Computed values

gas-phase dissociation Se(NEtMe)(OH) → Se(NEtMe) + OH | CCSD(T)//ωB97X-D3(BJ) (remark: not checked against measurements) | bond dissociation energy D_0: 2.64 eV
Ni$_{2}$BaP$_{2}$ in I4/mmm, after r2SCAN structural relaxation | r²SCAN+SOC | v$_{F}$ (Fermi-surface average): 5.29 ×10⁵ m/s
Cl atom loss from gaseous IrCl3 to form IrCl2 | r²SCAN-D4//ωB97X-D3(BJ) (remark: not checked against measurements) | bond dissociation energy D_0: 2.73 eV
antipolar orthorhombic (Pbca) Hf0.5Zr0.5O2 with Bi on 18.8% of the cation sites and compensating vacancies on 4.69% of the O sites, stress-free, one quasi-random Hf13Zr13Bi6O61 cell | r²SCAN+rVV10 | ECN(O): 3.3 | mean bond length at O sites: 2.148 Å
Br⁻ formation from gaseous SnClBr$_{3}$ by electron-induced ion-pair dissociation, leaving SnClBr$_{2}$⁺ | ωB97M-V//ωB97X-D3(BJ) (remark: not checked against measurements) | thermochemical onset at 0 K: 8.06 eV
first transition state in the aqueous cleavage of the Si-O bond of Si(OH)3-OH by NH3, 3 further explicit waters, etchant at 1 mol/L, associative path; at this point: Si-N forms | ωB97M-V/SMD//B3LYP-D4 | Wiberg bond order between the central Si and the leaving O: 0.68 | q$_{IAO}$(central Si): 1.90 e | partial charge on the leaving oxygen from intrinsic atomic orbital analysis: -0.94 e | Wiberg bond index of the forming Si–N bond: 0.20
gaseous WF5(NH2)⁻, doublet, anion of: amidopentafluorotungsten | ωB97X-D3(BJ) | zero-point vibrational energy (ZPVE): 0.986 eV
MoO(NH)(OH)Cl_ads → MoO(NH)Cl_ads + OH_ads on Mo$_{2}$N(001) (β phase, Mo/N surface termination) | optB88-vdW//rev-vdW-DF2 (remark: this method puts whole depositions too far uphill) | energy change of the surface reaction, each species adsorbed on its own: 0.87 eV
boron nitride in F$\bar{4}$3m, coherent twin boundary with (111) as the twin plane, rotational twin, 2% biaxial compressive strain in-plane, periodic images 36 Å apart | TASK on r²SCAN geometries (remark: not checked against measurements; a shift away from the gap comes only from the repetition) | computed BGN: -0.050 eV | ΔE$_{v}$ relative to the perfect crystal: 0.014 eV | CBM shift relative to the perfect crystal: 0.064 eV
copper dialuminide in I4/mcm | PBEsol on rescaled r²SCAN geometries (remark: not checked against measurements) | bulk ballistic conductance per unit area along [1$\bar{1}$$\bar{1}$] at 300 K: 0.983 ×10¹⁵ S/m²
orthorhombic Hf$_{0.5}$Zr$_{0.5}$O$_{2}$ capacitor with TiN(111) electrodes and an excess of 5.6 oxygen atoms per nm², O atom (bonded to 3 Ti at 2.05 to 2.36 Å and 1 Hf at 2.08 Å; 2.1 Å from the defect's centre; 1.3 Å outside the electrode's outer plane that the polarization points towards) at interstitial H (2.5 Å into the orthorhombic Hf0.5Zr0.5O2 from the electrode's outer plane that the polarization points towards) in a stack | LAK ΔSCF on r²SCAN geometries (remark: atoms' shifts narrowly missed their lab check; one small model of the interface; the oxide has a head-to-head domain wall; the oxide's binding energies are probably too high) | O 1s BE (vs. E$_{F}$, calibrated to one measured line): 531.45 eV
gas-phase reaction BH2(NEtMe) → BH2 + NEtMe | PBE0-D3(BJ) | B-N bond length to the leaving ligand in the reactant: 1.384 Å | Σ(Wiberg-Mayer bond orders) to the leaving ligand: 1.46 | k$_{rel}$ (relaxed force constant) of the bond undergoing dissociation: 691 N/m | Bader charge of the leaving ligand in the reactant: -0.69 e | non-ZPE-corrected dissociation energy to fragments in their unrelaxed geometries: 575 kJ mol⁻¹
gaseous Si(O)H(OH), name: hydrido(hydroxo)oxosilicon | binary-encounter-Bethe (BEB) theory on Hartree-Fock orbitals with an ωB97M-V threshold (remark: not checked against measurements) | peak electron-impact TICS: 6.35 Å² | electron energy at the peak of the ionisation cross section: 85 eV
amorphous GaZnO_x (Ga/Zn = 5/1), Ga atom (neighbours O at 1.88, 1.91, 2.04 and 2.07 Å; H at 1.59 Å; nearest metal Ga at 2.90 Å; 1.58 Å from the defect) at an O vacancy holding one H (charge -1; as H on metal; the missing O was bonded to 3 Ga; nearest metals Ga at 1.5 Å, Ga at 1.7 Å, Ga at 1.9 Å, Ga at 3.3 Å and Ga at 3.5 Å) | r2SCAN (remark: not checked against measurements; a learned potential made the glass; metals trap two of the electrons, and in HSE06 such forms are almost never as stable as charge +1; without the cell's charged background, about 0.2 eV higher per unit of positive charge; with the core hole its sign may differ) | initial-state Ga 1s core-level binding energy shift relative to the Ga average in the defect-free film: -0.12 eV | defect-induced initial-state shift in the Ga 1s binding energy of the same atom: -0.64 eV
AgMgY in P$\bar{6}$2m, after r2SCAN structural relaxation | PBEsol | G/A (ballistic) across (0001): 0.609 ×10¹⁵ S/m² | G/A (ballistic) across (10$\bar{1}$0): 0.324 ×10¹⁵ S/m² | G/A (ballistic) across (11$\bar{2}$0): 0.327 ×10¹⁵ S/m² | G/A (ballistic) across (10$\bar{1}$1): 0.586 ×10¹⁵ S/m²
CHOH_ads on ruthenium (0001) | RPBE//rev-vdW-DF2 (remark: the same calculation in rev-vdW-DF2 missed its lab check; some starts fell apart, so it may be short-lived) | ΔE$_{form}$ with CH$_{4}$, H$_{2}$O and H$_{2}$ gases as the energy reference: 1.98 eV
Cl on O's site in amorphous In-Ga-Zn oxide (In:Ga:Zn = 5:1:6) | DD-PBE0 (remark: a learned potential made the glass; not checked against measurements; some sites trap no further electrons; some of its traps are shallow in r2SCAN, and may ionise in a larger cell) | transition energy E(+1/-1), standard deviation over sites: 0.40 eV
wolfram in Im$\bar{3}$m, pulled along [100] under a steady isostatic pressure of 8 GPa, otherwise free to deform, stress and strain zeroed after pressurization | r2SCAN | H(ε = 1%) − H(ε = 0) in tension: 2.3 meV/atom | H(ε = 2.5%) − H(ε = 0) in tension: 13.9 meV/atom | H(ε = 5%) − H(ε = 0) in tension: 51.5 meV/atom | H(ε = 7.5%) − H(ε = 0) in tension: 107.8 meV/atom | H(ε = 10%) − H(ε = 0) in tension: 176.8 meV/atom | H(ε = 12.5%) − H(ε = 0) in tension: 250.6 meV/atom
oxygen-deficient Al-doped rutile TiO$_{2}$ (2 Ti-site Al and 1 O vacancy in 8 f.u.), lowest-energy config. found, fully strained (101) epi film on RuO$_{2}$, SG P1 | r²SCAN+rVV10 (remark: not checked against measurements) | average distance from Al to its bonded neighbors: 1.871 Å | shortest bond distance involving aluminum: 1.781 Å | effective co-ordination number of aluminum: 5.4 | largest Al displacement magnitude u$_{max}$ from ideal positions: 0.28 Å | average distance from Ti to its bonded neighbors: 1.926 Å | shortest bond distance involving titanium: 1.751 Å
nickel disilicide in Fm$\bar{3}$m, isolated 0.76 nm thick (110) slab, 4 atomic layers thick, [1$\bar{1}$0] transport direction, T = 300 K | r2SCAN (remark: not checked against measurements) | ballistic conductance per unit width at E − E$_{F}$ = -0.2 eV: 3.61 G₀/nm | ballistic conductance per unit width at E − E$_{F}$ = -0.1 eV: 4.00 G₀/nm | ballistic conductance per unit width at E − E$_{F}$ = +0.1 eV: 5.16 G₀/nm | ballistic conductance per unit width at E − E$_{F}$ = +0.2 eV: 5.32 G₀/nm
indium gallium zinc oxide in P2/m, $\mathrm{N_{O}}$-$\mathrm{Zn_{Ga}}$ associate, Ga and Zn ordered in rows, charge +1, spin 1/2, on the O site with 2 Ga and 2 Zn at a mean 1.99 Å, about Cs symmetry, nucleus: Zn with 4 O at 1.98 to 2.20 Å and 1 N at 2.20 Å, 2.2 Å from the atom with the most spin, mean of 2 alike | HSE06 (remark: this charge is never the stable one; the isotropic part lacks core polarization) | isotropic hyperfine coupling constant of ⁶⁷Zn: 11.9 MHz | ⁶⁷Zn dipolar hyperfine coupling T (A∥ = a$_{iso}$ + 2T): 3.71 MHz
cobalt metal in P6$_{3}$/mmc, isolated 1.06 nm thick (10$\bar{1}$0) slab, thickness 10 atomic layers, two Co-terminated surfaces, each cut 0.71 Å above the underlying layer, T = 300 K, I ∥ [1$\bar{2}$10] | r²SCAN on rescaled PBEsol geometries (remark: not checked against measurements) | ballistic conductance per unit width at E − E$_{F}$ = -0.2 eV: 15.6 G₀/nm | ballistic conductance per unit width at E − E$_{F}$ = -0.1 eV: 15.6 G₀/nm | ballistic conductance per unit width at E − E$_{F}$ = +0.1 eV: 16.5 G₀/nm | ballistic conductance per unit width at E − E$_{F}$ = +0.2 eV: 17.2 G₀/nm
wurtzite AlN with Sc on 29.2% of the cation sites, stress-free, one quasi-random Al34Sc14N48 cell, single domain | PBEsol | d$_{33}$: 21.5 pm/V | d$_{31}$: -7.9 pm/V | d$_{15}$: -2.8 pm/V | piezoelectric strain coefficient d33,f of a laterally clamped film, along c: 11.66 pm/V
BaTiO$_{3}$(001) slab in the tetragonal P4mm phase between two O-terminated RuO$_{2}$(110) contacts held at equal potential, 11 cation planes thick, ending in TiO2, rutile RuO2 strained to fit the film, abrupt single-domain model | RPBE on r²SCAN+rVV10 geometries (remark: the same calculation in HSE06 missed its lab check; sensitive to spin) | electron injection barrier at the electrode from which the polarization points away: 0.84 eV | n-type SBH (polarization into the interface): 0.80 eV | hole barrier height for polarization directed away from the interface: 1.03 eV | Φ$_{p}$ (P pointing toward the interface): 1.07 eV
GaN/SiO$_{2}$ heterostructure formed on the polar surfaces of GaN, interstitial H (charge -1; 2.0 Å into the GaN from the interface at the N face (000-1) of GaN; nearest its centre are H at 0.0 Å, Ga at 1.7 Å and Ga at 1.8 Å) in a stack | PBEsol on HSE06 geometries (remark: atoms' shifts narrowly missed their lab check; one small model of the interface) | initial-state N 1s binding-energy shift caused by the defect (mean over 2 atoms 2.4 Å from the defect's centre, the 2nd highest in value of 3 sorts there): -0.81 eV | defect-induced chemical shift of the nitrogen 1s binding energy (initial state, one atom, highest value among 3 environments at 2.4 Å from the defect centre): -0.50 eV | defect-induced initial-state Ga 2p CLS of a single atom at 2.6 Å from the centre of the defect: -0.42 eV | defect-induced initial-state Ga 2p CLS of a single atom at 2.7 Å from the centre of the defect: -0.41 eV | defect-induced initial-state Ga 2p CLS of a single atom at 2.8 Å from the centre of the defect: -0.39 eV | defect-induced initial-state Si 2p CLS of a single atom at 3.6 Å from the centre of the defect: -0.59 eV
F-loss channel forming ClF⁻ in DEA to gaseous ClF$_{2}$ | ωB97M-V//ωB97X-D3(BJ) (remark: not checked against measurements) | thermochemical onset at 0 K: -1.62 eV
tantalum heminitride in P$\bar{3}$m1, after r2SCAN structural relaxation | PBEsol | G/A (ballistic) across (0001): 0.906 ×10¹⁵ S/m² | G/A (ballistic) across (10$\bar{1}$0): 0.695 ×10¹⁵ S/m² | G/A (ballistic) across (11$\bar{2}$0): 0.695 ×10¹⁵ S/m² | G/A (ballistic) across (10$\bar{1}$1): 0.747 ×10¹⁵ S/m²
(0001) surface of GaN with three quarters of the outermost gallium atoms bonded to OH and the remainder to H$_{2}$O, band of the O-H stretch of hydrogen-bonded OH2 bonded to Ga (the highest in wavenumber of 5 such; one mode per cell), cell area 1.0 nm² | rev-vdW-DF2 (remark: the slab has an unscreened polarization field) | harmonic vibrational frequency: 3128 cm⁻¹
Na3B20 in Cmmm, r2SCAN structure, axes c < a < b | HSE06 | G/A (ballistic) across (001): 0.132 ×10¹⁵ S/m² | G/A (ballistic) across (100): 0.264 ×10¹⁵ S/m² | G/A (ballistic) across (010): 0.131 ×10¹⁵ S/m² | G/A (ballistic) across (110): 0.254 ×10¹⁵ S/m² | G/A (ballistic) across (101): 0.223 ×10¹⁵ S/m² | G/A (ballistic) across (011): 0.137 ×10¹⁵ S/m²
Ir$_{7}$La$_{2}$ in R$\bar{3}$m, after r2SCAN structural relaxation | HSE06 + Boltzmann transport with a constant relaxation time (remark: the same calculation in r2SCAN missed its lab check on Hall coefficients for a constant mean free path) | initial slope dρ_H/dB of the ordinary Hall resistivity for B ∥ a at 295 K (negative if electron-like): 3.31 ×10⁻¹⁰ m³/C | low-field ordinary Hall coefficient R$_{H}$ at 295 K for B ∥ c: 1.98 ×10⁻¹⁰ m³/C | direction-averaged ordinary low-field Hall coefficient R$_{H}$ at 295 K (negative for electrons): 2.87 ×10⁻¹⁰ m³/C
F-covered Si(100)-p(2×1) with all dimers doubly occupied (one F per dimer Si), surface F atom (bonded to Si, and to Al of the adsorbate; level with the adsorbate-free surface's top heavy atom) beside reacted AlMe3 (split into C2H6AlF (with F from the slab, on F) and CH3 (on Si)), θ = 0.85 nm⁻² | r²SCAN on r²SCAN+rVV10 geometries (remark: other products may be lower) | F Bader charge (ground state): -0.90 e | Bader charge on core-ionised F, counting the hole's positive charge: -0.11 e
the gas-phase addition VOCl3 + H2 → VH(OH)Cl3 | PW6B95-D3(BJ)//ωB97X-D3(BJ) (remark: not checked against measurements) | enthalpy of reaction at 298 K: 103.4 kJ mol⁻¹